First-principles data

C15H14BrNO4 (#1) was studied in r2SCAN+rVV10, where its mean Bader charge (C) equals 0.35 e, its mean Bader charge (H) equals 0.07 e, its mean Bader charge (O) equals -1.20 e, its mean Bader charge (N) equals -1.27 e and its mean Bader charge (Br) equals -0.14 e.

Within HSE06, AlSiCN (P3m1) is found to have a theoretical band gap of 4.4 eV.

Within r2SCAN, PtRh2S4 (#227) is found to have a field gradient Vzz (Pt) of 0.00 ×10²¹ V/m², a field gradient Vzz (Rh) of -4.69 ×10²¹ V/m², a field gradient's asymmetry (Rh) of 0.00, a field gradient Vzz (S) of 3.66 ×10²¹ V/m², a field gradient's asymmetry (S) of 0.00 and a quadrupole coupling size (S) of 6.14 MHz.

TlBiIn2Br6 (#14) was studied in r2SCAN+rVV10, where its energy above hull equals 77 meV/atom, its cohesive energy equals 2.71 eV/atom, its density equals 5.41 g/cm³ and its formation energy with spin-orbit coupling equals -0.746 eV/atom.

Y3Cu3Sb4 (#220) was studied in r2SCAN, where its elastic constant (C11) equals 156 GPa, its elastic constant (C12) equals 45.2 GPa and its elastic constant (C44) equals 53.7 GPa.

BaCoTaO5 (C2/c) was studied in r2SCAN+U, where its field gradient Vzz (Ba) equals 18.0 ×10²¹ V/m², its field gradient's asymmetry (Ba) equals 0.07, its quadrupole coupling size (Ba) equals 103 MHz, its highest NQR line (Ba) equals 51.4 MHz, its field gradient Vzz (Co) equals -14.5 ×10²¹ V/m² and its field gradient's asymmetry (Co) equals 0.66.

Within r2SCAN+SOC, YCuSnTe3 (#11) is found to have a valence spin splitting of 0.00 meV, a valence spin splitting coefficient α of 0.00 eV Å, a conduction spin splitting of 0.00 meV and a conduction spin splitting coefficient α of 0.00 eV Å.

Within r2SCAN, BiHP4O12 (P-1) is found to have an electrons per atom (filled shells, Bi 6s) of 1.9, a band centre from the valence band top (filled shells, Bi 6s) of -7.11 eV, an electrons per atom (filled shells, Bi 6p) of 1.1, a band centre from the valence band top (filled shells, Bi 6p) of -4.70 eV, an electrons per atom (filled shells, H 1s) of 0.4 and a band centre from the valence band top (filled shells, H 1s) of -7.84 eV.

PdGa12Al6 (#148) was studied in r2SCAN, where its formation energy equals 0.0 eV/atom.

Within r2SCAN+rVV10 shifted to the HSE06 gap, K4NpS5 (#87) is found to have a refractive index at 589 nm (across c) of 2.59 and a refractive index at 589 nm (along c) of 3.47.

NbI4 (Cmc21) was studied in r2SCAN+rVV10, where its hole mass (along a) equals 0.37 m_e and its hole mass (along b) equals 3.0 m_e.

Within r2SCAN, CaIrIn6 (#123) is found to have a nearest neighbours (Ir–In) of 2.75 Å, a nearest neighbours (In–In) of 2.76 Å and a nearest neighbours (Ca–In) of 3.50 Å.

Within r2SCAN, Sr3GaAlSi2 (#44) is found to have an absorption of a small sphere in water (400 to 700 nm) of 12 μm²/μm³ and an absorption of a small sphere in water (700 to 1350 nm) of 4.3 μm²/μm³.

RbZnRuCl6 (#149) was studied in r2SCAN+rVV10, where its volume equals 27 Å³/atom.

Within r2SCAN+rVV10, YbSnI4 (#10) is found to have a hole mass (along b) of 18 m_e.

Within r2SCAN+U+rVV10, Rb3Ag2CrCl9 (#164) is found to have a volume of 25 Å³/atom.